Q: What does HSE06 give for K2TeSe3 [P21/c]?
A: The computed direct band gap is 2.62 eV and the computed band-gap energy (incl. SOC) is 2.46 eV.

Q: What does r2SCAN, over all directions give for zinc blende magnesium telluride?
A: The CBM effective mass is 0.21 m₀.

Task: estimate the r2SCAN result for LaNiB3O7 [Cmme].
Answer: average volume per atom 9.1 A^3/atom

Q: What does r2SCAN give for hexagonal CuZn3 [No. 194]?
A: The formation energy from the elements is -0.09 eV per atom.
When CuZn3 (phase not stated) is measured, the formation enthalpy is -30.1 kJ/mol, or -0.0781 eV/atom (298 K).

Task: estimate the r2SCANh result for a neutral O vacancy in Ca5MnO6 [C2/m] (O-rich).
Answer: formation enthalpy 6.50 eV

Q: What does r2SCAN give for rhombohedral Ag16RuTa15O48 [No. 148]?
A: The maximum magnetic moment on an individual atom is 1.46 μB, the μ_0M_s is 0.00 T and the energy by which FM order is favored over the best competing order is -4 meV per magnetic atom.

Q: What does r2SCAN give for a (102)-oriented tetragonal PbSc2O2 surface [No. 139]?
A: The surface energy γ is 0.87 J m⁻².

Q: What does r2SCAN+U give for triclinic CuNi7Ta16O48 [No. 2] (remark: the magnetic order is undecided)?
A: The maximum magnetic moment on an individual atom is 1.71 μB, the μ_0M_s is 0.01 T and the energy by which FM order is favored over the best competing order is -3 meV per magnetic atom.